When I4/mmm Ba2ZrO4(110) on I41/a NbO2(100) is calculated with r2SCAN+rVV10, the work of separation is 1.58 J/m², the shortest distance across is 1.92 Å and the interface dipole is -0.94 eV.

When the a-Si₀.₆Sn₀.₄O₂/GaN interface is calculated with r²SCAN (remark: a learned potential made the glass), the insulator density is 3.423 g/cm³ and the insulator's optical permittivity is 2.550.

When C in place of Si at the interface of NiSi2(111) on Si(111), type A (1.95×10¹⁴ per cm²) is calculated with r²SCAN (remark: another sort of site lies lower; a lone dopant may differ; an idealized interface; this method failed its lab check), the energy relative to the main interface site (in place of Si, in the interior of Si) is 0.12 eV, the energy relative to the main interface site (in place of Si, in the sixth atomic layer of Si) is 0.11 eV, the energy relative to the main interface site (in place of Si, in the third atomic layer of Si) is 0.12 eV, the energy relative to the main interface site (in place of Si, in the second atomic layer of Si) is 0.00 eV, the energy relative to the main interface site (in place of Si, in the first atomic layer of Si) is 0.08 eV and the energy relative to the main interface site (in place of Ni, in the interior of NiSi2) is 1.64 eV.

When the interface between crystalline Ta₃WN₄ and a-ZrO₂, with 2 interfacial O atoms per nm² is calculated with r²SCAN (remark: a learned potential made the glass; this method failed its lab check), the effective work function is 4.653 eV.